Simulation summary

[r²SCAN] tantalum trialuminide (No. 139), D022 structure, [100] tensile loading, all other stress components relaxed to zero: Young's modulus E in the linear elastic regime = 227 GPa
[r²SCAN] zirconium mononitride (No. 225), compressive loading in the [100] direction, uniaxial stress state: Young's modulus E in the linear elastic regime = 496 GPa